First-principles data

[HSE06 hybrid DFT] Bi2ZnTe2S2 (R-3m, No. 166): calculated Eg (direct) = 1.25 eV, calculated band gap with SOC = 0.28 eV
[an optimally tuned hybrid (PBE-based)] YMgAlGeO6 (C2/c): tuned percentage of short-range HF exchange = 32.1 %, Wannier function spread (tuning orbital) = 1.09 Å²
[r2SCAN meta-GGA] Y4Ga2SiSb (Cmcm): bulk elastic modulus = 71 GPa
[r2SCAN meta-GGA] Li8Mg (301) (I4/mmm, No. 139): surface formation energy = 0.54 J m⁻²
[HSE06 with spin-orbit coupling where it matters, at 300 K] Ba2As2O7 (C2/c), carriers: electrons: electron density-of-states effective mass (HSE06) = 0.46 m₀
[r²SCAN+rVV10] (CH4)8(CS2) (C2, No. 5): volume = 9.9 Å^3/atom
[r2SCAN meta-GGA] SrZrW2N6 (010) (C2/c, No. 15): surface formation energy = 1.20 J m⁻²
[r2SCAN meta-GGA] Li2HoYTe4 (P2/m, No. 10): enthalpy of formation = -1.49 eV per atom
[r²SCAN+U+rVV10] Cu2O (Cmme): density = 6.12 g/cm3, decomposition energy (negative if stable) = 31 meV atom⁻¹ [measured: Cu2O (Cu2O type, Pn-3m): density = 6.1 g/cm³ (293 K, X-ray density)]
[r2SCAN meta-GGA] WRe7 (Fm-3m, No. 225), single copper impurity atom: dissolution energy of copper = 0.66 eV, ΔH_sol(Cu) at saturation = 0.66 eV, misfit volume of Cu = -2.6 Å^3, excess of the dissolution enthalpy at saturation over its element-referenced value = 0.00 eV
[r2SCAN meta-GGA] MoSi (103) (P4/nmm, No. 129): surface formation energy = 2.60 J m⁻²
[r²SCAN+U+rVV10] Cu3O4 (C2/m, No. 12): bulk elastic modulus = 137 GPa
[r2SCAN meta-GGA] FeNiPt (Cmcm, No. 63): density = 13.37 g/cm3, decomposition energy (negative if stable) = 42 meV atom⁻¹, atomisation energy per atom = 5.23 eV per atom, electronic DOS g(EF) = 0.59 per eV per atom
[an optimally tuned hybrid (PBE-based)] YAgO2 (R-3m, No. 166): tuned percentage of short-range HF exchange = 24.8 %, Wannier function spread (tuning orbital) = 1.16 Å²
[HSE06 (on a learned potential's structures, which DFT didn't relax again where its forces were small, with any size correction from that potential's own relaxations, and in HSE06's lattice)] anatase-type tin dioxide, ion: H, by: interstitial, directions: 3: HSE06 hydrogen interstitial migration energy for three-dimensional diffusion = 1.37 eV
[r²SCAN+rVV10] SrLaInSeS3 (Pnma, No. 62): calculated band gap = 1.95 eV